AlN (P63mc), ordered alloy with Te on 1 of 8 N sites, wurtzite structure, neutral Al8N7Te cell of symmetry P3m1, in tension along [0001], other stresses relaxed by r2SCAN meta-GGA (remark: not checked against measurements; the structure may change to another form before the highest stress; earlier instabilities weren't tested) → nominal tensile strain at the stress maximum 19.6 %, change in ideal tensile strength relative to the pure host -42.1 %